vacancy–adatom pair (V_W with an adjacent H adatom) in isolated single-layer 2H-WS$_{2}$ | HSE06 | most stable charge with Fermi level in mid gap: 0.00 e | highest stable charge: 1 e | lowest stable charge: -1 e
vacancy of Se in free-standing monolayer WSe2 (2H) under 2% biaxial compression | dielectric-dependent range-separated hybrid r2SCAN | most stable charge with Fermi level in mid gap: 0.00 e | highest stable charge: 0.00 e | lowest stable charge: -1 e
interstitial chromium within the layer of free-standing single-layer 2H-MoS$_{2}$ | r2SCAN+rVV10 | most stable charge with Fermi level in mid gap: 0.00 e